Computed values

Compound & Symmetry & System & Method & Remark & Result \\
\hline
tetragonal Mg3Zr & P4/nmm & - & r2SCAN & - & CIELAB lightness L* 92; CIE a* -2; yellowness (b*) 3; chroma in the CIE L*a*b* colour space 3 \\
rhombohedral Sr3MgPdO6 & R-3c & - & r2SCAN & - & splitting of the top two valence bands 0.06 eV \\
orthorhombic SmNiGa2 & Cmmm & - & r2SCAN & - & maximum ρλ over the transport axes 45.8 ×10⁻¹⁶ Ω m² \\
Pt4BiP & C2/m & - & r2SCAN & - & electric field gradient Vzz at Bi -31.2 ×10²¹ V/m²; ηQ(Bi) 0.71; Bi quadrupolar coupling constant CQ (absolute value) 318 MHz; maximum bismuth nuclear quadrupole resonance (NQR) frequency 50.8 MHz; electric field gradient Vzz at P -3.01 ×10²¹ V/m²; ηQ(P) 0.16 \\
monoclinic Mg2RuSi2 & C2/m & - & r2SCAN & - & position of the reflectivity dip 490 nm; reflectance R(λ_dip) 44 % \\
monoclinic Ag4In5 & C2/m & - & r2SCAN & - & mean Bader charge on silver atoms -0.33 e; mean Bader charge on indium atoms 0.27 e \\
orthorhombic VNiPt & Imm2 & - & r2SCAN & - & mean atoms-in-molecules (AIM) basin volume for V 9.3 Å^3; mean atoms-in-molecules (AIM) basin volume for Ni 11.5 Å^3; mean atoms-in-molecules (AIM) basin volume for Pt 17.7 Å^3 \\
triclinic Ag4NiTeO6 & P-1 & - & r²SCAN+U & - & density-of-states mass of conduction electrons 0.30 m0; effective density of states in the conduction band at 300 K 4.2e+18 cm⁻³; energy distance to the next-lowest conduction band with the same spin orientation 1.91 eV; exchange splitting between the conduction band minima of the two spin channels 0.04 eV; hole mass 2.9 m0; hole DOS effective mass 4.2 m0 \\
rhombohedral Sr2Ni5Zn12 & R-3m & - & r2SCAN & - & real permittivity ε′ at 633 nm -6.8; imaginary relative permittivity (2nk) at 633 nm 16 \\
rhombohedral Y8ZnAs3Te4 & R-3m & - & r²SCAN+rVV10 & - & electric field gradient Vzz at As -0.89 ×10²¹ V/m²; ηQ(As) 0.62; As quadrupolar coupling constant CQ (absolute value) 6.68 MHz; maximum arsenic nuclear quadrupole resonance (NQR) frequency 3.55 MHz \\
triclinic Zn3Ta14S24 & P1 & - & r2SCAN & - & G 58.1 GPa; Young's modulus E 147 GPa; Poisson's ratio 0.26; mass density 7.79 g/cm3; bulk modulus of elasticity 103 GPa; universal elastic anisotropy index 0.67 \\
monoclinic Ca3PdZn & P21/m & - & r2SCAN & - & Fermi-level DOS projected onto Ca 3d orbitals (per eV per Ca atom) 0.52; Fermi-level DOS projected onto Pd 4d orbitals (per eV per Pd atom) 0.072; Fermi-level DOS projected onto Zn 3d orbitals (per eV per Zn atom) 0.008 \\
triclinic Tl2Te3O7 & P-1 & - & r2SCAN & - & elastic stiffness constant C11 83.2 GPa; elastic stiffness constant C12 9.0 GPa; elastic stiffness constant C13 10.4 GPa; elastic stiffness constant C22 47.4 GPa; elastic stiffness constant C23 10.1 GPa; elastic stiffness constant C33 37.1 GPa \\
monoclinic C10H15Br2Cl3O & P21 & - & r²SCAN+rVV10 & - & electric field gradient Vzz at O -17.4 ×10²¹ V/m²; ηQ(O) 0.93; O quadrupolar coupling constant CQ (absolute value) 10.8 MHz; maximum oxygen nuclear quadrupole resonance (NQR) frequency 2.89 MHz \\
orthorhombic FrLiCu2Cl4 & I222 & - & r²SCAN+rVV10 & - & electric field gradient Vzz at Cu -8.30 ×10²¹ V/m²; ηQ(Cu) 0.07; Cu quadrupolar coupling constant CQ (absolute value) 44.2 MHz; maximum copper nuclear quadrupole resonance (NQR) frequency 22.1 MHz; electric field gradient Vzz at Cl 9.59 ×10²¹ V/m²; ηQ(Cl) 0.25 \\
tetragonal Mg6RhZn & I4/mmm & - & r2SCAN & - & average volume per atom 19 Å^3/atom \\
orthorhombic CaRhIr & Imma & - & r2SCAN & - & E_form -0.5 eV/atom \\
La3ZnSn2 & Pnma & 119Sn Mössbauer spectrum & r2SCAN & - & mean IS (vs. CaSnO3 or SnO2) 1.85 mm/s \\
TaRhGa & P-62m & - & r2SCAN & - & electronic density of states at the Fermi level N(EF) 0.49 per eV per atom \\
trigonal Li2Sr3Tl & P-3m1 & - & r2SCAN & - & average interband dielectric loss factor ε″ over the 800–2500 nm band 25 \\
SrNi2Zn2 & Fddd & - & r2SCAN & - & reflectance at a wavelength of 450 nm 54 %; reflectance at a wavelength of 550 nm 57 %; reflectance at a wavelength of 633 nm 58 %; reflectance at a wavelength of 650 nm 59 % \\
Sr2AuGe & P4/mmm & - & r2SCAN & - & real permittivity ε′ at 633 nm -7.3; imaginary relative permittivity (2nk) at 633 nm 9.7 \\
SrAgGe & P-6m2 & - & r2SCAN & - & reflectance at a wavelength of 450 nm 48 %; reflectance at a wavelength of 550 nm 43 %; reflectance at a wavelength of 633 nm 53 %; reflectance at a wavelength of 650 nm 52 % \\
triclinic C13H16F3NO & P-1 & - & r²SCAN + SOC & - & spin splitting of the valence band 0.00 meV; α (VB spin splitting) 0.00 eV Å; spin splitting ΔCB 0.00 meV; conduction band spin splitting parameter αc 0.00 eV Å \\
trigonal Ra3PoSe2 & P-3m1 & - & r²SCAN+rVV10 & - & density-of-states mass of conduction electrons 1.0 m0; effective density of states in the conduction band at 300 K 2.6e+19 cm⁻³; spacing of the two lowest CBs 1.22 eV; hole mass 1.4 m0; hole DOS effective mass 2.3 m0; VB effective density of states at 300 K 8.9e+19 cm⁻³ \\
orthorhombic BaCaAg3 & Cmcm & - & r2SCAN & - & closest Ag–Ag contact distance 2.80 angstrom; shortest Ca–Ag distance 3.13 angstrom; shortest Ba–Ag distance 3.48 angstrom \\
ScCo6As4 & P-6m2 & - & r2SCAN & - & maximum ρλ over the transport axes 104 ×10⁻¹⁶ Ω m² \\
rhombohedral Sc3ZrPd4 & R-3m & - & r2SCAN & - & electric field gradient Vzz at Zr 0.58 ×10²¹ V/m²; ηQ(Zr) 0.00; Zr quadrupolar coupling constant CQ (absolute value) 2.45 MHz; maximum zirconium nuclear quadrupole resonance (NQR) frequency 0.736 MHz \\
tetragonal NiPt2Zn3 & P4/mmm & - & r2SCAN & - & D(EF) with spin-orbit interaction 0.24 per eV per atom; SOC-corrected cohesive energy 3.68 eV/atom \\
rhombohedral SrThN2 & R-3m & - & r²SCAN + SOC & - & spin splitting of the valence band 0.00 meV; α (VB spin splitting) 0.00 eV Å; spin splitting ΔCB 0.00 meV; conduction band spin splitting parameter αc 0.00 eV Å \\
monoclinic PdAu2Ga2 & C2/m & - & r2SCAN & metallic, and in good metals electrons carry most of the heat & ratio of bulk to shear moduli (K/G) 4.56; longitudinal wave velocity 3.37 km s⁻¹; shear-wave speed cs 1.39 km s⁻¹; Debye sound velocity vD 1.57 km s⁻¹; θD 185 K; minimum phonon thermal conductivity 0.53 W/mK \\
monoclinic Cs3Tl2InCl6 & C2/m & - & r²SCAN+rVV10 & - & E_form -1.7 eV/atom \\